Compound & System & Method & Remark & ¹⁷O quadrupole coupling constant (C_Q) [MHz] \\
\hline
amorphous form of InGaZnO$_{4}$ & O atom (bonded to 2 In and 1 Ga; 3.03 Å from the defect) at an O vacancy (charge +2; the missing O was bonded to 2 In and 2 Ga; nearest metals Ga at 2.2 Å, In at 2.3 Å, Ga at 2.3 Å, In at 2.7 Å and Zn at 3.0 Å) & LAK on r2SCAN geometries & such values missed their lab check; a learned potential made the glass; includes a lasting rearrangement of the glass & 4.27 \\